Computed values

formula  space group  case  theory  remark  isotropic hyperfine coupling constant of ¹⁷⁷Hf [MHz]  dipolar ¹⁷⁷Hf hyperfine coupling constant T (A∥ = a_iso + 2T) [MHz]
monoclinic HfO2  P21/c  Y on Hf's site next to interstitial Cu, charge +1, spin 1/2, about C1 symmetry, nucleus: Hf with 7 O at 2.05 to 2.23 Å and 1 Cu at 2.55 Å, 2.55 Å from the atom with the most spin  PBEsol on HSE06 geometries  hardly checked against measurements for such a metal; the isotropic part lacks core polarization  -5.69  -0.23